Calculated properties

an optimally tuned hybrid (PBE-based) run on Li3InO3 (R-3, #148) finished: tuned short-range exact-exchange mixing parameter = 27.2 %, mean-square spread of the Wannier orbital chosen for optimal tuning = 0.96 Å²